PBEsol run on orthorhombic GaCoV2 (#71), shear strain of +1.12% between the [001] and [010] directions finished: density of states within about 0.2 eV of the Fermi level = 0.889 states/eV per atom, mean Fermi velocity = 2.522 10⁵ m/s, energy relative to the unstrained cell = 0.412 meV/atom, shear stress = 0.962 GPa
HSE06 run on tetragonal RuGe2 (#123), constrained to the RuSi2 lattice finished: density of states within about 0.2 eV of the Fermi level = 0.125 states/eV per atom
PBEsol run on rhombohedral Pd3Cu3C2 (#155) finished: density of states within about 0.2 eV of the Fermi level = 0.432 states/eV per atom
HSE06 run on tetragonal Pt2YB2C (#139), +2% [001] uniaxial strain, lateral dimensions fixed finished: density of states within about 0.2 eV of the Fermi level = 0.298 states/eV per atom, energy relative to the unstrained cell = 6.454 meV/atom, uniaxial stress, positive in tension = 7.836 GPa